Computed values

Calculations on the (110) surface of epsilon-Fe₅Al₈ with RPBE yield an adsorption energy of atomic nitrogen at the GGA-RPBE level of -0.96 eV.

With RPBE, we obtain for the (112) surface of Ba₂In₇Ge (P-4m2) an adsorption energy of atomic nitrogen at the GGA-RPBE level of 0.35 eV.

Calculations on the (11-21) surface of DyMgAg (P-62m) with RPBE yield an adsorption energy of atomic nitrogen at the GGA-RPBE level of -1.69 eV.

Calculations on ScNi₃Ga₂ (P6₃/mmc) with RPBE (remark: −1.07 eV on another face) yield an adsorption energy of atomic nitrogen at the GGA-RPBE level of 0.45 eV.

With RPBE, we obtain for Ru₅Ir₇ (Cm) an adsorption energy of atomic nitrogen at the GGA-RPBE level of -0.89 eV.

Calculations on the (100) surface of Mg2Si (Pnma) with RPBE yield an adsorption energy of atomic nitrogen at the GGA-RPBE level of 0.04 eV.

Calculations on the (10-10) surface of BaPt5 (P6/mmm) with RPBE yield an adsorption energy of atomic nitrogen at the GGA-RPBE level of 0.84 eV.

With RPBE, we obtain for the (100) surface of Sc₅ZrN₄ (C2/m) an adsorption energy of atomic nitrogen at the GGA-RPBE level of -3.36 eV.

Calculations on the (10-10) surface of Ba₂Zn₆Ge₃ (P-62m) with RPBE yield an adsorption energy of atomic nitrogen at the GGA-RPBE level of 0.36 eV.

With RPBE, we obtain for the (10-14) surface of ZrNbC₂ (R-3m) an adsorption energy of atomic nitrogen at the GGA-RPBE level of 0.19 eV.

With RPBE, we obtain for the (110) surface of La₃Ni₆Si₂ (Im-3m) an adsorption energy of atomic nitrogen at the GGA-RPBE level of -1.65 eV.

With RPBE, we obtain for the (110) surface of tetragonal triiron boride (I-4) an adsorption energy of atomic nitrogen at the GGA-RPBE level of 0.06 eV.